Relaxed structures from a DFT study of Al on Ga's site next to Li on Ga's site in Ga2O3 (C2/m); on the Ga site with 4 O at a mean 1.84 Å and the Ga site with 6 O at a mean 2.00 Å

They can include metastable forms, forms that only their symmetry keeps from distorting, and reference structures, such as a clean host or a free molecule. Many lattices were held, and may come from another functional. Learned potentials proposed many of the starting structures, and made any amorphous part.

A supercell with the defect (1 Al, 66 Ga, 1 Li and 102 O atoms, charge -1, net moment 1 μB), relaxed in HSE06:
170
Lattice="-3.3507 -4.5598 -11.2842 -1.3888 -12.1593 5.641 -10.8679 6.0797 -5.6454" pbc="T T T"
Ga -13.545 1.529 -15.275
O -13.065 -4.562 -13.494
O -13.056 -1.525 -13.492
O -13.08 1.525 -13.501
Ga -10.171 -3.041 -12.908
Ga -10.171 0.002 -12.94
O -9.172 -4.56 -12.705
O -9.184 -1.516 -12.687
Ga -13.396 -6.075 -12.322
Ga -13.384 -3.046 -12.32
Ga -13.387 -0.002 -12.333
O -11.526 0.027 -11.666
O -11.529 -6.06 -11.645
O -5.353 -4.607 -11.649
O -11.528 -3.097 -11.64
O -7.369 -3.041 -11.032
O -13.575 -7.608 -10.923
O -7.45 -6.084 -10.91
O -13.521 -4.571 -10.909
O -13.548 -1.52 -10.925
Ga -11.682 -10.628 -10.236
Ga -11.679 -7.571 -10.232
Ga -5.568 -6.074 -10.24
Al -11.652 -4.559 -10.248
Ga -5.615 -3.038 -10.249
Ga -11.644 -1.554 -10.21
Ga -11.67 1.499 -10.237
O -9.776 -7.583 -9.904
O -3.644 -6.085 -9.907
O -9.895 -4.58 -9.944
Li -8.845 -3.067 -9.858
O -9.83 -1.525 -9.917
O -9.765 1.495 -9.901
Ga -8.791 -9.096 -9.623
Ga -8.845 -5.984 -9.638
Ga -8.816 -0.09 -9.631
O -12.02 -12.148 -9.08
O -12.024 -9.107 -9.082
O -5.881 -7.603 -9.075
O -12.06 -6.037 -9.107
O -5.895 -4.558 -9.067
O -12.086 -3.108 -9.107
O -5.894 -1.517 -9.069
O -12.08 0.002 -9.073
O -12.018 3.032 -9.083
O -8.393 -3.048 -7.859
O -8.326 -12.17 -7.842
O -8.323 -9.131 -7.85
O -8.341 -6.08 -7.85
O -8.334 -0.004 -7.842
Ga -11.579 -3.053 -7.359
Ga -5.428 -10.64 -7.304
Ga -11.563 -9.113 -7.309
Ga -5.423 -7.604 -7.304
Ga -11.569 -6.069 -7.347
Ga -5.414 -4.566 -7.307
Ga -5.423 -1.516 -7.306
Ga -11.568 -0.005 -7.321
Ga -11.568 3.033 -7.307
O -4.433 -12.155 -7.023
O -10.576 -10.631 -7.018
O -4.435 -9.123 -7.009
O -10.581 -7.587 -7.025
O -4.437 -6.085 -7.004
O -10.574 -4.552 -7.007
O -4.445 -3.039 -7.002
O -10.583 -1.538 -7.027
O -10.577 1.512 -7.013
O -10.565 4.546 -7.026
Ga -8.658 -13.719 -6.671
Ga -8.666 -10.659 -6.678
Ga -8.662 -7.612 -6.712
Ga -2.533 -3.041 -6.686
Ga -8.659 1.524 -6.708
Ga -8.689 -4.619 -6.642
Ga -8.693 -1.473 -6.645
O -6.739 -13.633 -6.009
O -6.767 -10.626 -6.008
O -12.902 -9.114 -6.012
O -6.769 -7.592 -6.009
O -12.895 -6.08 -6.025
O -6.785 -4.542 -6.032
O -6.794 -1.551 -6.033
O -6.779 1.513 -6.004
O -8.827 -12.151 -5.272
O -8.822 -9.116 -5.284
O -8.823 -6.088 -5.265
O -2.701 -4.548 -5.279
O -8.836 -3.043 -5.272
O -2.698 -1.514 -5.274
O -8.83 0 -5.265
O -8.827 3.038 -5.28
Ga -6.942 -12.163 -4.601
Ga -6.925 -9.125 -4.601
Ga -13.06 -7.61 -4.606
Ga -6.926 -6.091 -4.591
Ga -6.938 -3.035 -4.599
Ga -6.941 0.015 -4.571
Ga -6.944 3.044 -4.58
O -5.058 -15.195 -4.278
O -5.021 -12.145 -4.268
O -5.007 -9.118 -4.274
O -11.147 -7.621 -4.277
O -5.016 -6.076 -4.274
O -11.15 -4.57 -4.277
O -5.027 -3.034 -4.271
O -11.152 -1.521 -4.285
O -5.031 -0.001 -4.299
O -11.156 1.522 -4.276
Ga -4.06 -13.682 -3.987
Ga -4.005 -10.638 -3.986
Ga -10.164 -9.152 -3.989
Ga -4.017 -7.597 -3.983
Ga -10.177 -6.097 -3.975
Ga -4.032 -4.551 -3.974
Ga -10.176 -3.045 -3.975
Ga -4.037 -1.512 -3.969
Ga -10.181 0.002 -3.972
Ga -10.168 3.042 -3.979
O -7.271 -10.636 -3.439
O -7.267 -7.604 -3.438
O -7.269 -4.563 -3.447
O -7.278 -1.519 -3.439
O -7.28 1.528 -3.42
O -3.533 1.523 -2.265
O -3.596 -13.682 -2.21
O -3.592 -10.638 -2.203
O -9.7 -9.12 -2.212
O -3.593 -7.592 -2.201
O -9.708 -6.082 -2.206
O -3.601 -4.545 -2.195
O -9.71 -3.042 -2.206
O -3.583 -1.508 -2.199
Ga -6.825 -10.639 -1.664
Ga -6.824 -7.6 -1.658
Ga -6.829 -4.555 -1.664
Ga -6.831 -1.506 -1.649
O -5.835 -12.156 -1.369
O -5.838 -9.12 -1.373
O -5.842 -6.076 -1.374
O -11.961 -4.564 -1.389
O -5.849 -3.034 -1.374
Ga -3.919 -12.159 -1.052
Ga -3.923 -9.118 -1.05
Ga -10.05 -7.602 -1.048
Ga -3.929 -6.07 -1.042
Ga -10.055 -4.558 -1.042
Ga -3.938 -3.014 -1.03
Ga -3.915 0.043 -1.031
O -2.031 -9.118 -0.38
O -8.168 -7.596 -0.366
O -2.034 -6.082 -0.366
O -8.168 -4.559 -0.367
O -2.038 -3.051 -0.363
O -4.082 -10.639 0.351
O -4.091 -7.598 0.368
O -10.226 -6.078 0.362
O -4.093 -4.561 0.368
Ga -2.194 -10.643 1.035
Ga -2.197 -7.6 1.035
Ga -2.203 -4.556 1.044
O -6.42 -9.111 1.348
O -6.417 -6.071 1.371
Ga -5.433 -10.634 1.639
Ga -5.432 -7.594 1.672
O -2.515 -12.168 2.192
O -2.515 -9.119 2.193
O -2.529 -6.081 2.203
Ga -2.078 -12.169 3.974
Ga -2.076 -9.116 3.974
